According to DFT-r2SCAN, PtCu5 (space group P-3m1, no. 164) (remark: doubtful: it includes the strain energy of another functional's geometry) has a formation energy of -0.03 eV per atom.

According to SevenNet-l3i5+D3(BJ) (machine-learned potential), ordered Sc0.5In0.5N (space group Fd-3m, no. 227) has a formation energy of -0.97 eV per atom.

At the DFT-PBEsol level, Cu4As2Se (space group P-6m2, no. 187) shows a formation energy of 0.26 eV per atom.

At the DFT-PBE level, V6Co16Ge7 (space group Fm-3m, no. 225) shows a formation energy of -0.14 eV per atom.

According to PBE+U, Cs6FeNiO5 (space group Cm, no. 8) has a formation energy of -1.32 eV per atom.

According to DFT-PBEsol, Li4Ru3NiO8 (space group R-3m, no. 166) has a formation energy of -1.34 eV per atom.

At the rev-vdW-DF2 level, ordered Hf0.8Zr0.2N (space group R-3m, no. 166) shows a formation energy of -2.08 eV per atom.

At the DFT-PBEsol level, CsLaAl2Ge2 (space group Pmm2, no. 25) shows a formation energy of -0.25 eV per atom.